| crystal | space group | theory | E_f [eV per atom] |
|---|---|---|---|
| MgV3Si2O8 | C2/c | r2SCAN+U | -2.7 |